product state of O-H* + MoCp2H2 → O-MoH(C5H5)2* + H2 on a-HfO2 at 6.7 OH nm⁻², H2 adsorbed, A = 1.19 nm² per cell
functional: optB88-vdW//r²SCAN+rVV10
remark: not checked against measurements; one patch of a glass that a learned potential made; the reference surface relaxed to a lower form
molecular adsorption energy (negative if bound): -0.14 eV

bare TiN(100), Mo(CO)6 adsorbed on a full inhibitor layer of ethanethiol (bound by EtSH → C2H5S* + ½ H2; 5.0 per nm²), less one molecule per cell,, 1.78 nm² cell
functional: rev-vdW-DF2//r²SCAN+rVV10
remark: not checked against measurements
molecular adsorption energy (negative if bound): -0.41 eV

bare Cu(110) surface, tetrakis(dimethylamido)hafnium adsorbed on a full inhibitor layer of aniline (bound by aniline → C6H6N* + ½ H2; 3.7 per nm²), A = 1.08 nm² per cell
functional: optB88-vdW//r²SCAN+rVV10
remark: not checked against measurements
molecular adsorption energy (negative if bound): -1.02 eV

bare W(110) surface, ZrCl4 adsorbed on a full inhibitor layer of aniline (bound by aniline → C6H6N* + ½ H2; 2.7 per nm²), less one molecule per cell,, A = 1.48 nm² per cell
functional: rev-vdW-DF2//r²SCAN+rVV10
remark: not checked against measurements
molecular adsorption energy (negative if bound): -2.68 eV

bare Ru(0001) surface, TiI4 adsorbed on a full inhibitor layer of aniline (bound by aniline → C6H6N* + ½ H2; 1.9 per nm²), A = 1.57 nm² per cell
functional: rev-vdW-DF2//r²SCAN+rVV10
remark: not checked against measurements
molecular adsorption energy (negative if bound): -3.12 eV

amorphous SiO2 with 4.1 OH per nm², HfCl4 adsorbed on a full inhibitor layer of (tert-butyl)(dimethylamino)dimethylsilane (bound by SiMe2(tBu)(NMe2) + H* → SiC6H15* + C2H7N; 2.1 per nm²), less one molecule per cell,, 1.45 nm² cell
functional: ωB97M-V//r²SCAN+rVV10
remark: not checked against measurements; one patch of a glass that a learned potential made; the slab has a lower form
molecular adsorption energy (negative if bound): -1.32 eV